Calculated properties

[r2SCAN+rVV10] La2YO3 (P-3m1, no. 164), (10-13) surface: surface energy σ = 1.3 J/m2